DFT results

Calculations on the gas-phase reaction Ba(Me-amd)2 + H2O → Ba(OH)(Me-amd) + HMe-amd (Me-amd: N,N'-dimethylacetamidinato) with transition-state theory on r2SCAN-D4//PBE0-D3(BJ) (remark: not checked against measurements; the saddle lies below the separated products; the reactants first form a complex; the barrier from the reactants' complex may be much higher; at the collision or kT/h limit) yield a lg(k′/s⁻¹) at 200 °C and 100 Pa coreactant partial pressure, pseudo-first-order of 7.0. Calculations on an O atom (bonded to 3 In and 1 Zn; 2.90 Å from the defect) at an O vacancy holding one H (charge -1; as H on metal; the missing O was bonded to 2 In and 2 Zn; nearest metals In at 1.3 Å, In at 1.7 Å, In at 2.8 Å, Zn at 3.8 Å and Ga at 3.8 Å) in amorphous In-Ga-Zn-O (In:Ga:Zn = 3:1:2) with r²SCAN (remark: not checked against measurements; a learned potential made the glass; metals trap two of the electrons, and in HSE06 such forms are almost never as stable as charge +1; without the cell's charged background, about 0.2 eV higher per unit of positive charge; with the core hole its sign may differ) yield an O 1s XPS binding energy shift (initial-state approximation) referenced to the mean of all O sites in the defect-free film of -0.28 eV and an initial-state O 1s core-level shift (CLS) from the same atom's binding energy in the pristine structure of 0.10 eV. Calculations on gaseous Rh(OMe)3 (name: trimethoxorhodium) with ωB97M-V//ωB97X-D3(BJ) yield a ΔE for cation relaxation from the neutral equilibrium structure of -0.53 eV and an E(anion, optimized) − E(anion, neutral geometry) of -1.23 eV. With r²SCAN, we obtain for an O atom (bonded to 1 In, 1 Ga and 1 Zn; to 2 In, 1 Ga and 1 Zn without the defect; 2.95 Å from the defect) at an O vacancy (charge 0; the missing O was bonded to 1 In and 2 Ga; nearest metals Ga at 1.6 Å, In at 1.7 Å, Ga at 2.5 Å, Zn at 3.0 Å and Ga at 3.5 Å) in low-density a-InGaZnO$_4$ (ρ = 5.53 g/cm³) (remark: not checked against measurements; a learned potential made the glass; with the core hole its sign may differ) an O 1s XPS binding energy shift (initial-state approximation) referenced to the mean of all O sites in the defect-free film of 0.25 eV and an initial-state O 1s core-level shift (CLS) from the same atom's binding energy in the pristine structure of -0.08 eV. Calculations on wurtzite AlN in which Ca replaces 2.08% of the cations and O replaces 2.08% of the anions (zero external stress, random alloy modelled by one Al$_{47}$CaN$_{47}$O SQS) with PBEsol (remark: the same calculation in r2SCAN+rVV10 missed its lab check) yield an electromechanical coupling coefficient k_t² of 8.2 %. Calculations on the reaction [C4H9S]* + Ru(tmm)(CO)3 → [C4H9S]Ru(tmm)(CO)2* + CO (Ru(tmm)(CO)3 = tricarbonyl(trimethylenemethane)ruthenium) at a full inhibitor layer of butanethiol (bound by BuSH + OH* → C4H9S* + H2O; 3.8 per nm²), less one molecule per cell, on OH-terminated disordered RuO$_2$ layer on Ru(0001) at 3.8 OH/nm², modelling native ruthenium oxide (cell footprint 1.57 nm²) with rev-vdW-DF2//r2SCAN+rVV10 (remark: not checked against measurements; an unconfirmed saddle; its electronic state is in doubt; one patch of a glass that a learned potential made; the reference layer relaxed to a lower form) yield an apparent barrier (transition state vs. separated reactants) of 1.59 eV and a barrier height measured from the adsorbed state of 2.09 eV. Calculations on the gas-phase dissociation SiMe2(OH)2⁺ → SiMe(OH)2⁺ + CH3 with ωB97M-V//ωB97X-D3(BJ) (remark: not checked against measurements) yield a D(0 K) of 0.75 eV. Calculations on in-plane diffusion of Ge in the Σ = 7 (321)[$\bar{1}$11] symmetric tilt grain boundary of Au (fcc) with PBEsol (remark: the same calculation in r2SCAN missed its lab check) yield a total activation energy for diffusion along [$\bar{1}$11] of 0.94 eV and a total activation energy for diffusion along [1$\bar{4}$5] of 0.94 eV. With detailed balance with unit sticking on r2SCAN+rVV10//rev-vdW-DF2, we obtain for the Al(N(CH$_3$)$_2$)2(CH3COCHCOCH3) surface species on the Al/Sc-terminated (111) facet of Al$_3$Sc (acac: acetylacetonate) (remark: the same calculation in rev-vdW-DF2 missed its lab check on binding energies) a log10(k$_d$/s⁻¹) for desorption at 200 °C of -2.4, a log10(k$_d$/s⁻¹) for desorption at 300 °C of 1.6 and a log10(k$_d$/s⁻¹) for desorption at 400 °C of 4.4. Calculations on hexagonal WC [P-6m2] with LAK (remark: not checked against measurements) yield a spin-summed Fermi surface area of 8.38 Å⁻², a mean Fermi velocity v$_F$ of 5.84 ×10⁵ m/s and a density of states at the Fermi level of 0.109 states/(eV atom). With r2SCAN+rVV10, we obtain for an antiparallel PtS$_2$ homobilayer switching from AbC AcB to AbC BaC stacking by interlayer sliding (site letters run upward through the stack, cations lowercase and anions uppercase) a lattice constant (fixed at the monolayer value) of 3.527 Å. With RPBE + Boltzmann transport, we obtain for Cu$_2$Sb (dicopper antimonide) [P4/nmm] (remark: the same calculation in r2SCAN missed its lab check) a λ$_a$ at 295 K, electron mean free path from (ρλ)_a/ρ$_{ph}$,a of 9.56 nm, an electron mean free path λ along c at 295 K, from the ρλ product and the phonon-limited resistivity of 9.57 nm, an electron mean free path along [100], weighted by contribution to the current, at 295 K of 10.1 nm and a current-weighted electron mean free path along the c axis at 295 K of 10.1 nm. With rev-vdW-DF2//r2SCAN+rVV10, we obtain for the reaction Ru(PhEt)(Et-chd) → Ru(PhEt)* + Et-chd* (Ru(PhEt)(Et-chd) = (1-ethyl-1,4-cyclohexadiene)(ethylbenzene)ruthenium) at a full inhibitor layer of aniline (bound by aniline → C6H6N* + ½ H2; 4.5 per nm²), less one molecule per cell, on bare TiN(100) surface (cell footprint 1.78 nm²) (remark: not checked against measurements; a higher saddle may lie on the way; from a constrained structure, not a true saddle) an apparent barrier (transition state vs. separated reactants) of 1.96 eV and an inhibitor-induced shift in transition-state energy (inhibited minus uninhibited surface, each at its best site) of 1.57 eV. With RPBE//r2SCAN+rVV10, we obtain for the etch reaction MgO(s) + 2 HCl(g) + 2 CO(g) → MgCl2(CO)2(g) + H2O(g) of MgO (bulk) [Fm-3m] (remark: only r2SCAN+rVV10 has a lab check's verdict) an overall reaction energy per atom removed of 0.00 eV. Calculations on a freestanding (001)-oriented rutile SnO$_2$ (P42/mnm) film 3 cation layers thick (no adsorbates) with r2SCAN+rVV10 (remark: this method missed its lab check) yield a percentage change from bulk in the separation of cation layers 1 and 2 (labelled from the surface inwards, mean of upper and lower faces) of -6.0 %. Calculations on the gas-phase dissociative electron attachment e⁻ + SnH2(NMe3) → SnH(NMe3) + H⁻ with CCSD(T)//ωB97X-D3(BJ) (remark: not checked against measurements) yield a thermochemical threshold E$_{th}$(0 K) of 2.06 eV. With r²SCAN, we obtain for ZrO$_2$:Tb (Pca2₁, 6.25% cation-site substitution, 1.56% of O sites vacant for charge balance) (zero external stress, random alloy modelled by one Zr$_{30}$Tb$_2$O$_{63}$ SQS) a direction-averaged clamped-strain static permittivity of 26.9, a static dielectric tensor component ε$_{11}$ at fixed strain, with 1 along the long axis a of 21.7, a static relative permittivity ε$_r$ along the b axis at constant strain of 27.8 and a static dielectric constant along the polar c axis at fixed strain of 31.2. With r2SCAN+rVV10, we obtain for HfO$_2$ in the tetragonal P42/nmc phase with 3.12% scandium and 3.12% niobium substitution on the cation sublattice (zero external stress, random alloy modelled by one Hf$_{30}$ScNbO$_{64}$ SQS) a Sc effective coordination number of 6.4, an average bond length l$_{av}$ of Sc of 2.161 Å, a Hf effective coordination number of 6.6, an average bond length l$_{av}$ of Hf of 2.137 Å, a Nb effective coordination number of 4.3 and an average bond length l$_{av}$ of Nb of 1.925 Å. Calculations on BaMg4Ge3 [P4/mmm] (r2SCAN structure) with PBEsol + Boltzmann transport with a constant mean free path (remark: not checked against measurements) yield an orbital MR (B ⊥ I, Bλ = 100 T nm, three-axis average) of 3.1 %, an orbital MR (B ⊥ I, Bλ = 1000 T nm, three-axis average) of 110 %, a longitudinal orbital magnetoresistance Δρ/ρ at Bℓ = 100 T nm, averaged over three axes of 0.72 % and a longitudinal orbital magnetoresistance Δρ/ρ at Bℓ = 1000 T nm, averaged over three axes of 7.2 %. Calculations on a Ga atom (bonded to 4 O at 1.83 to 1.88 Å) in amorphous In-Ga-Zn-O (In:Ga:Zn = 5:1:6) (melt-quench model no. 2, without defects) with HSE06 on r2SCAN geometries (remark: such values missed their lab check; a learned potential made the glass) yield a C_Q (e²qQ/h) of ⁷¹Ga of 20.0 MHz. With ωB97X-D3(BJ), we obtain for gaseous c-C2H4O (name: ethylene oxide) a Hirshfeld charge q(CH$_2$) per group of 0.10 e and a Hirshfeld atomic charge of O of -0.19 e. With ωB97X-D3(BJ), we obtain for the transition state of the gas-phase abstraction Ru(EtCp)(dmpd) + OH → Ru(CH3C(CH2)CHC(CH2)CH2)(EtCp) + H2O (doublet path; dmpd: 2,4-dimethylpentadienyl) a magnitude of ν$_{imag}$ of 1375 cm-1, a d(Ru–O) of the additional bond between the reactants of 2.06 Å, a Mayer bond order for the additional inter-reactant Ru-O bond of 0.51, a net charge of the first reactant fragment from Hirshfeld population analysis of 0.15 e and a sum of atomic spin populations over the first reactant of 0.95. With HSE06 on r2SCAN geometries, we obtain for tungsten-doped SnO$_2$ (space group P42/mnm) with 6.25% of the tin substituted (1.7×10²¹ dopant atoms/cm³) (neutral dopants on a regular lattice, r2SCAN cell of the dopant-free crystal, SOC off) (remark: not checked against measurements; dopant states pin the Fermi level, so the carrier count is an estimate) a mean energy of the second-lowest minority-spin W d level in the conduction band (above the valence band edge) of 6.41 eV, a bottom of the second-lowest minority-spin W d level in the conduction band (above the valence band edge) of 6.00 eV, a top of the second-lowest minority-spin W d level in the conduction band (above the valence band edge) of 6.90 eV, a filling of the second-lowest minority-spin W d level in the conduction band of 0.0 % and a share on W of the second-lowest minority-spin W d level in the conduction band of 53 %. Calculations on the appearance of F⁺ from gaseous AlF(NH$_2$)$_2$ under electron impact (co-products: Al(NH$_2$)$_2$ + 2 e⁻) with ωB97M-V//ωB97X-D3(BJ) (remark: not checked against measurements) yield a thermochemical threshold E$_{th}$(0 K) of 24.38 eV.